DFT results

ordered Mg0.4Cd0.6Te0.2S0.8 (I-4m2, #119), arsenic-for-tellurium substitution by r2SCAN+rVV10, against HSE06's band edges → defect's acceptor level, above the valence-band top 0.88 eV, defect's deepest level, from the nearer band edge 0.88 eV
CdInPS (R3m), N on S's site by a hydrogen-like model (on r2SCAN+rVV10's band mass) (remark: a hydrogen-like estimate) → defect's acceptor level, above the valence-band top 0.06 eV, defect's deepest level, from the nearer band edge 0.06 eV
ordered Sn0.25Ge0.5Si0.25 (I-42d, #122), aluminum-for-germanium substitution by a hydrogen-like model (on r2SCAN's band mass) (remark: a hydrogen-like estimate) → defect's acceptor level, above the valence-band top 0.01 eV, defect's deepest level, from the nearer band edge 0.01 eV
Ga2Te3 (Cc, #9), vanadium-for-gallium substitution by r2SCAN+rVV10, against HSE06's band edges → defect's acceptor level, above the valence-band top 0.79 eV, defect's deepest level, from the nearer band edge 0.56 eV, peak of the defect's emission 0.60 eV
ordered GeSe0.5S0.5 (Pmc21, #26), nitrogen-for-sulfur substitution by r2SCAN+rVV10, against HSE06's band edges → defect's acceptor level, above the valence-band top 0.25 eV, defect's deepest level, from the nearer band edge 0.25 eV
BeZn3S4 (R3m, #160), arsenic-for-sulfur substitution by r2SCAN, against HSE06's band edges → defect's acceptor level, above the valence-band top 1.27 eV, defect's deepest level, from the nearer band edge 1.27 eV
ordered Ga0.5Al1.5O3 (R-3, #148), zinc at an interstitial site by r2SCAN, against HSE06's band edges → defect's acceptor level, above the valence-band top 6.26 eV, defect's deepest level, from the nearer band edge 1.33 eV
ZnCu2SiTe2Se2 (C2, #5), chromium-for-silicon substitution by r2SCAN, against HSE06's band edges → defect's acceptor level, above the valence-band top 0.83 eV, defect's deepest level, from the nearer band edge 0.52 eV
MgB9N (R-3m), Cu on Mg's site by r2SCAN, against HSE06's band edges → defect's acceptor level, above the valence-band top 0.63 eV, defect's deepest level, from the nearer band edge 0.63 eV, peak of the defect's emission 1.43 eV, defect's classical barrier to capture 1.68 eV
AlCdAsSe (R3m, #160), arsenic on the selenium site by r2SCAN+rVV10, against HSE06's band edges → defect's acceptor level, above the valence-band top 0.68 eV, defect's deepest level, from the nearer band edge 0.68 eV
alpha-Si3N4, gallium-for-silicon substitution by r2SCAN, against HSE06's band edges → defect's acceptor level, above the valence-band top 1.14 eV, defect's deepest level, from the nearer band edge 1.14 eV, peak of the defect's emission 4.25 eV, defect's classical barrier to capture 6.05 eV
Sc2GeTe4 (C2/m, #12), phosphorus-for-tellurium substitution by a hydrogen-like model (on r2SCAN+rVV10's band mass) (remark: a hydrogen-like estimate) → defect's acceptor level, above the valence-band top 0.00 eV, defect's deepest level, from the nearer band edge 0.00 eV
TiGeO4 (Cmmm), Pd on Ti's site by r2SCAN, against HSE06's band edges → defect's acceptor level, above the valence-band top 2.36 eV, defect's deepest level, from the nearer band edge 0.54 eV
GaInCuAgTe4 (I-4, #82), oxygen at an interstitial site by r2SCAN+rVV10, against HSE06's band edges → defect's acceptor level, above the valence-band top 0.83 eV, defect's deepest level, from the nearer band edge 0.28 eV
ordered MgSnAs0.5P1.5 (C2, #5), copper-for-magnesium substitution by r2SCAN+rVV10, against HSE06's band edges → defect's acceptor level, above the valence-band top 0.58 eV, defect's deepest level, from the nearer band edge 0.58 eV
ordered BeSn0.5Si0.5As2 (I-4, #82), indium-for-silicon substitution by r2SCAN, against HSE06's band edges → defect's acceptor level, above the valence-band top 0.04 eV, defect's deepest level, from the nearer band edge 0.04 eV
2H-WSe2, vanadium-for-tungsten substitution by r2SCAN+rVV10, against HSE06's band edges → defect's acceptor level, above the valence-band top 0.30 eV, defect's deepest level, from the nearer band edge 0.30 eV
ordered BeSiAs1.5P0.5 (C2, #5), chromium-for-silicon substitution by r2SCAN, against HSE06's band edges → defect's acceptor level, above the valence-band top 0.95 eV, defect's deepest level, from the nearer band edge 0.66 eV, peak of the defect's emission 0.78 eV, defect's classical barrier to capture 0.89 eV
orthorhombic Mo3Al2O12, cadmium-for-aluminum substitution by r2SCAN, against HSE06's band edges → defect's acceptor level, above the valence-band top 1.06 eV, defect's deepest level, from the nearer band edge 1.06 eV
BeZnSi2As4 (I-4), Ge on As's site by r2SCAN, against HSE06's band edges → defect's acceptor level, above the valence-band top 0.24 eV, defect's deepest level, from the nearer band edge 0.24 eV
Cd5Se4S (P3m1), As on Se's site by r2SCAN+rVV10, against HSE06's band edges → defect's acceptor level, above the valence-band top 0.80 eV, defect's deepest level, from the nearer band edge 0.77 eV
Al2GeTe (I-42d, #122), mercury-for-aluminum substitution by r2SCAN+rVV10, against HSE06's band edges → defect's acceptor level, above the valence-band top 0.49 eV, defect's deepest level, from the nearer band edge 0.49 eV
GeAs4Te7 (P-3m1, #164), lead-for-tellurium substitution by r2SCAN+rVV10, against HSE06's band edges → defect's acceptor level, above the valence-band top 0.19 eV, defect's deepest level, from the nearer band edge 0.19 eV
ZnAlAsSe (R3m), As on Se's site by r2SCAN, against HSE06's band edges → defect's acceptor level, above the valence-band top 0.14 eV, defect's deepest level, from the nearer band edge 0.14 eV
hexagonal CdTe, bismuth-for-tellurium substitution by r2SCAN+rVV10, against HSE06's band edges → defect's acceptor level, above the valence-band top 0.68 eV, defect's deepest level, from the nearer band edge 0.68 eV
HfSr2O4 (P42/ncm, #138), yttrium-for-hafnium substitution by r2SCAN, against HSE06's band edges → defect's acceptor level, above the valence-band top 1.21 eV, defect's deepest level, from the nearer band edge 1.21 eV
beta-SiB3, zinc-for-silicon substitution by r2SCAN, against HSE06's band edges → defect's acceptor level, above the valence-band top 1.44 eV, defect's deepest level, from the nearer band edge 0.74 eV
SnIn2ZnAs4 (I-42m, #121), fluorine at an interstitial site by a hydrogen-like model (on r2SCAN+rVV10's band mass) (remark: a hydrogen-like estimate) → defect's acceptor level, above the valence-band top 0.02 eV, defect's deepest level, from the nearer band edge 0.02 eV
gamma-TaON, lithium at an interstitial site by r2SCAN, against HSE06's band edges → defect's acceptor level, above the valence-band top 3.36 eV
Al4SrO7 (C2/c, #15), copper-for-aluminum substitution by r2SCAN, against HSE06's band edges → defect's acceptor level, above the valence-band top 1.70 eV, defect's deepest level, from the nearer band edge 1.70 eV
c-BP, carbon-for-phosphorus substitution by a hydrogen-like model (on r2SCAN's band mass) (remark: a hydrogen-like estimate) → defect's acceptor level, above the valence-band top 0.10 eV, defect's deepest level, from the nearer band edge 0.10 eV
Si2BAs (I-42d, #122), phosphorus at an interstitial site by a hydrogen-like model (on r2SCAN's band mass) (remark: a hydrogen-like estimate) → defect's acceptor level, above the valence-band top 0.04 eV, defect's deepest level, from the nearer band edge 0.04 eV